{"compound": "BiSnTe", "space_group": "P4/nmm, no. 129", "method": "r2SCAN+rVV10", "magnetization M [μ_B/atom]": 0.00}
{"compound": "BaAg2TiS4", "space_group": "I-42m, no. 121", "method": "r2SCAN+rVV10", "magnetization M [μ_B/atom]": 0.00}
{"compound": "NaPH2S4", "space_group": "P21, no. 4", "method": "DFT-r2SCAN", "magnetization M [μ_B/atom]": 0.00}
{"compound": "LaAl2Si2", "space_group": "P-3m1, no. 164", "method": "r2SCAN+rVV10", "magnetization M [μ_B/atom]": 0.00}
{"compound": "CrSiP", "space_group": "C2/m, no. 12", "method": "DFT-r2SCAN", "remark": "the magnetic order is undecided", "magnetization M [μ_B/atom]": 0.15}
{"compound": "KNaAs2H4", "space_group": "I4/mcm, no. 140", "method": "r2SCAN+rVV10", "magnetization M [μ_B/atom]": 0.00}
{"compound": "CsBi2ClF6", "space_group": "Cmcm", "method": "r2SCAN+rVV10", "magnetization M [μ_B/atom]": 0.00}
{"compound": "GeHPO3", "space_group": "Pc", "method": "DFT-r2SCAN", "magnetization M [μ_B/atom]": 0.00}
{"compound": "HfRe2N", "space_group": "I4/mmm, no. 139", "method": "DFT-r2SCAN", "magnetization M [μ_B/atom]": 0.00}
{"compound": "CdSnO3 (cadmium metastannate)", "space_group": "R3c, no. 161", "method": "DFT-r2SCAN", "magnetization M [μ_B/atom]": 0.00}
{"compound": "LuCuO2", "space_group": "R-3m, no. 166", "method": "r2SCAN+rVV10", "magnetization M [μ_B/atom]": 0.00}
{"compound": "YRuSi3", "space_group": "I4mm, no. 107", "method": "DFT-r2SCAN", "magnetization M [μ_B/atom]": 0.00}
{"compound": "BaPd2Al5", "space_group": "Immm, no. 71", "method": "DFT-PBEsol", "magnetization M [μ_B/atom]": 0.00}
{"compound": "Ba2NiIrBr", "space_group": "P-6m2, no. 187", "method": "r2SCAN+rVV10", "magnetization M [μ_B/atom]": 0.00}
{"compound": "Tl2BeF4 (thallium fluoroberyllate)", "space_group": "P3, no. 143", "method": "vdW-DF-cx", "magnetization M [μ_B/atom]": 0.00}
{"compound": "MgB2H6", "space_group": "R-3, no. 148", "method": "DFT-r2SCAN", "magnetization M [μ_B/atom]": 0.00}
{"compound": "TiTcH3", "space_group": "P4/nmm, no. 129", "method": "DFT-r2SCAN", "magnetization M [μ_B/atom]": 0.00}
{"compound": "perovskite FeTiO3", "space_group": "Pnma", "method": "r2SCAN+U", "magnetization M [μ_B/atom]": 0.00}
{"compound": "Ta6IrSi", "space_group": "Pm-3, no. 200", "method": "DFT-r2SCAN", "magnetization M [μ_B/atom]": 0.00}
{"compound": "NaF", "space_group": "Cmcm", "method": "r2SCAN+rVV10", "magnetization M [μ_B/atom]": 0.00}
{"compound": "Heusler Co2MnSb", "space_group": "Fm-3m", "method": "DFT-r2SCAN", "magnetization M [μ_B/atom]": 1.50}
{"compound": "Ag2Mo2O7 (silver dimolybdate)", "space_group": "P21, no. 4", "method": "r2SCAN+rVV10", "magnetization M [μ_B/atom]": 0.00}
{"compound": "Na3HO", "space_group": "R-3, no. 148", "method": "rev-vdW-DF2", "magnetization M [μ_B/atom]": 0.00}
{"compound": "Pb(SCN)2", "space_group": "C2/c", "method": "DFT-r2SCAN", "magnetization M [μ_B/atom]": 0.00}
{"compound": "Cs2SnS3", "space_group": "Cmcm", "method": "r2SCAN+rVV10", "magnetization M [μ_B/atom]": 0.00}
{"compound": "SnHSI", "space_group": "C2/m, no. 12", "method": "optB86b-vdW", "magnetization M [μ_B/atom]": 0.00}
{"compound": "PbZrS2", "space_group": "P63/mmc, no. 194", "method": "DFT-r2SCAN", "magnetization M [μ_B/atom]": 0.00}
{"compound": "Lu2Ni5C3", "space_group": "P4/mbm, no. 127", "method": "DFT-r2SCAN", "magnetization M [μ_B/atom]": 0.00}
{"compound": "LaRhH3", "space_group": "Pm-3m, no. 221", "method": "DFT-r2SCAN", "magnetization M [μ_B/atom]": 0.00}
{"compound": "LaYTe", "space_group": "I4/mmm, no. 139", "method": "DFT-PBE", "magnetization M [μ_B/atom]": 0.00}
{"compound": "RbNbO3", "space_group": "P4mm", "method": "DFT-r2SCAN", "magnetization M [μ_B/atom]": 0.00}
{"compound": "AgCrS2", "space_group": "R3m", "method": "DFT-r2SCAN", "magnetization M [μ_B/atom]": 0.00}